DFT results

compound & space group & system & theory & result \\
\hline
MgHg3Zn2Te6 & P3m1 & neutral Hg interstitial, 36-atom cell & HSE03 & calculated widest band gap in the vicinity of the Fermi level 0.412 eV; calculated E$_{gap}$ (HOMO-LUMO) 0.412 eV \\
calcium iodide & - & point defect Br$_{I}$ in a sheet, 1 in 24 & DFT (r2SCAN) & CBM depth below vacuum 2.7 eV \\
Nb1 O5 V1 & Pmn2$_1$ & point defect Mo$_{Nb}$, 12.5% Mo & rMS-RPBEl & calculated E$_{gap}$ (HOMO-LUMO) 0.678 eV \\
(100)-oriented P1 Se3 Sr1 surface & P2$_1$/c & 11.5 Å film & DFT-PBEsol & average nearest-neighbor distance ⟨d$_{NN}$⟩ 2.369 Å; slab thickness between the outermost nuclei 9.475 Å; minimum interatomic distance 2.166 Å \\